CH3CH2I(ads) → CH2CH2I(ads) + H(ads) on acetylacetonate-covered Ru(0001) (2.5 ligands/nm²), 1.59 nm² cell, acac: acetylacetonate
functional: rev-vdW-DF2
remark: this method missed its lab check on clean surfaces' barriers; an adsorbed state may be short-lived; the barrier may be too high, as the path starts above the reactants' lowest state
reverse activation barrier from the separately adsorbed products: 1.11 eV